[PBEsol+D3] H2MgHgO2F2 (Pm, #6) (remark: doubtful: it includes the strain energy of another functional's geometry): formation energy = -1.8 eV per atom
[OFR2] Pa3P4 (I-43d, #220): density of states within about 0.4 eV of the Fermi level = 1.407 states/eV per atom
[PET-OMat-S (machine-learned potential)] Sc2Ag2Al (Cmmm, #65): volume = 20 Å³ per atom
[DFT-HSE06] FrAsH (C2/m, #12), neutral interstitial F atom (F_i), 36-atom supercell, elemental reference states (remark: doubtful: it includes the strain energy of another functional's geometry): formation energy = -3.5 eV
[DFT (LDA)] (001)-oriented LaIr4Ge6 surface (I-42m, #121), film 8.9 angstroms in thickness: computed band gap = 0.0 eV
[HSE06+D3(BJ)] Al2Te5 (C2/m, #12), substitutional In on the Al site (InAl), substitution level 1/10: computed widest gap near the Fermi level = 1.163 eV, computed gap between filled and empty levels = 1.163 eV
[rigid-ion Morse (force field)] MgZrTiO5 (C2/m, #12): lowest optical phonon at the zone centre (negative if imaginary) = 91.22 cm⁻¹
[DFT-r2SCAN] (110)-oriented pyrite-type magnesium ditelluride surface, film 5.0 angstroms in thickness: computed band gap = 1.3 eV
[TM] (100)-oriented BaPdCuSb2 surface (P4/nmm, #129), film 9.3 angstroms in thickness: work function = 3.7 eV
[HSE12] Cu2HgGeTeS3 (Cm, #8): onset of strong absorption (10 per μm) = 2.076 eV, reflectance at 589 nm = 29.81 %, refractive index at 589 nm = 3.326, extinction coefficient at 589 nm = 0.489, refractive index at 193 nm = 2.218, extinction coefficient at 193 nm = 1.728
[DFT (LDA)] Na2BSO4F3 (P-1, #2): computed widest gap near the Fermi level = 5.598 eV, computed gap between filled and empty levels = 5.598 eV
[DFT-PBEsol] SrAgCu2Sb2 (P-3m1): volume = 21 Å³ per atom
[DFT-PBEsol] Fe2P (Pnma), (001) surface, 12.9 Å film: work function = 4.6 eV
[HISS+SOC] (010)-oriented La3Al4Ge2 surface (C2/m, #12), film 8.6 angstroms in thickness (remark: doubtful: it includes the strain energy of another functional's geometry): surface energy = 1.2 J/m²
[DFT-r2SCAN] (010)-oriented Sc2Pt4AlGe surface (Amm2, #38), film 3.5 angstroms in thickness: surface energy = 1.5 J/m²
[r2SCAN+D3(BJ)] GaS2 (P-1), sheet, 1 layer: ionization energy = 5.3 eV
[HISS] CaAl4 (I4/mmm), (100) surface, 10.7 Å film: work function = 3.9 eV
[PET-OMAD-S (machine-learned potential)] (11-20)-oriented Ru2Ir2CuAl3 surface (R-3m, #166), film 8.4 angstroms in thickness: surface energy = 2.2 J/m²
[HSE03] (110)-oriented MgMo4Ir5 surface (P4/mmm, #123), film 7.8 angstroms in thickness (remark: doubtful: it includes the strain energy of another functional's geometry): surface energy = 3.1 J/m²
[HSEsol] scandium oxybromide (Pmmn, #59), nanosheet, 1 ML: electron affinity = 3.4 eV
[rev-vdW-DF2] BaAg2Sn2 (I4/mmm, #139), substitutional La on the Ba site (LaBa), substitution level 1/5: density of states within about 0.4 eV of the Fermi level = 0.384 states/eV per atom
[r2SCAN+rVV10] (101)-oriented BaCaPb surface (P4/nmm, #129), film 8.9 angstroms in thickness (remark: doubtful: the gap is so narrow that the bands may be crossed or inverted): computed band gap = 0.1 eV
[DFT-r2SCAN] Ta2Nb2W5 (Immm, #71): density of states within about 0.4 eV of the Fermi level = 0.643 states/eV per atom, energy of mixing from Nb4W5 and Ta4W5 in the I4/mmm structure = 0.308 meV/atom
[PET-OMAD-S (machine-learned potential)] LaRhAgGa2 (P4/nmm, #129): lowest optical phonon at the zone centre (negative if imaginary) = 36.14 cm⁻¹